Computed values

r²SCAN run on La3AuIn2 (P-3m1, #164) finished: width of the spectral range with hyperbolic behavior = 0.00 eV, chroma in the L*a*b* color space = 5, L* = 81, CIE a* = -5, CIELAB b* = 2, minimum principal-axis plasma energy ħω_p,min = 2.86 eV
r2SCAN+rVV10 run on Cu2HgGeTe3S (Cm, #8) finished: width of the spectral range with hyperbolic behavior = 0.00 eV, chroma in the L*a*b* color space = 2, L* = 64, CIE a* = 1, CIELAB b* = -2, α_sol (flat surface) = 64 %
r²SCAN run on CaPt4Sn12 (Im-3) finished: width of the spectral range with hyperbolic behavior = 0.00 eV, chroma in the L*a*b* color space = 5, L* = 80, CIE a* = -4, CIELAB b* = -2, minimum principal-axis plasma energy ħω_p,min = 3.19 eV
r²SCAN run on SrCa2LaIr (P4/mmm, #123) finished: width of the spectral range with hyperbolic behavior = 0.00 eV, chroma in the L*a*b* color space = 10, L* = 80, CIE a* = -1, CIELAB b* = 10, minimum principal-axis plasma energy ħω_p,min = 2.33 eV
r2SCAN+rVV10 run on Er3BiMgSe3 (Pm-3m, #221) finished: width of the spectral range with hyperbolic behavior = 0.00 eV, chroma in the L*a*b* color space = 18, L* = 43, CIE a* = 10, CIELAB b* = -15, minimum principal-axis plasma energy ħω_p,min = 4.51 eV
r²SCAN run on LaAu3In2 (P63/mmc) finished: width of the spectral range with hyperbolic behavior = 0.00 eV, chroma in the L*a*b* color space = 1, L* = 86, CIE a* = 0.00, CIELAB b* = -1, minimum principal-axis plasma energy ħω_p,min = 3.12 eV
r2SCAN+rVV10 run on Zr3Se4 (Cmmm, #65) finished: width of the spectral range with hyperbolic behavior = 0.00 eV, chroma in the L*a*b* color space = 26, L* = 66, CIE a* = 16, CIELAB b* = 20, minimum principal-axis plasma energy ħω_p,min = 4.06 eV
r²SCAN run on MgPd4Al3 (I4/mmm, #139) finished: width of the spectral range with hyperbolic behavior = 0.00 eV, chroma in the L*a*b* color space = 46, L* = 82, CIE a* = 9, CIELAB b* = 45, minimum principal-axis plasma energy ħω_p,min = 7.65 eV
r²SCAN run on NbSiSb (P4/nmm, #129) finished: width of the spectral range with hyperbolic behavior = 0.00 eV, chroma in the L*a*b* color space = 6, L* = 76, CIE a* = 0.00, CIELAB b* = -6, minimum principal-axis plasma energy ħω_p,min = 2.32 eV
r²SCAN run on Mg4Hf3Zr9C3N13 (R3m, #160) finished: width of the spectral range with hyperbolic behavior = 0.00 eV, chroma in the L*a*b* color space = 27, L* = 41, CIE a* = 24, CIELAB b* = -13, minimum principal-axis plasma energy ħω_p,min = 4.68 eV
r²SCAN run on La7Pt3 (P6_3mc, #186) finished: width of the spectral range with hyperbolic behavior = 0.00 eV, chroma in the L*a*b* color space = 15, L* = 85, CIE a* = -5, CIELAB b* = 13, minimum principal-axis plasma energy ħω_p,min = 1.65 eV
r²SCAN run on Cu37Ga9Si6 (P3, #143) finished: width of the spectral range with hyperbolic behavior = 0.00 eV, chroma in the L*a*b* color space = 5, L* = 83, CIE a* = 1, CIELAB b* = 5, minimum principal-axis plasma energy ħω_p,min = 4.49 eV
r²SCAN run on KSr3Ta4O12 (P-6m2, #187) finished: width of the spectral range with hyperbolic behavior = 0.00 eV, chroma in the L*a*b* color space = 5, L* = 43, CIE a* = 5, CIELAB b* = -1, α_sol (flat surface) = 81 %
r²SCAN run on Li63Al8N8 (P3m1, #156) finished: width of the spectral range with hyperbolic behavior = 0.00 eV, chroma in the L*a*b* color space = 5, L* = 98, CIE a* = -1, CIELAB b* = 4, minimum principal-axis plasma energy ħω_p,min = 0.00 eV
r²SCAN run on K2Na6PdGa (P4/nmm, #129) finished: width of the spectral range with hyperbolic behavior = 0.00 eV, chroma in the L*a*b* color space = 6, L* = 91, CIE a* = -2, CIELAB b* = 6, minimum principal-axis plasma energy ħω_p,min = 2.78 eV
r²SCAN run on TaW3 (Fm-3m, #225) finished: width of the spectral range with hyperbolic behavior = 0.00 eV, chroma in the L*a*b* color space = 4, L* = 78, CIE a* = 3, CIELAB b* = 1, minimum principal-axis plasma energy ħω_p,min = 7.05 eV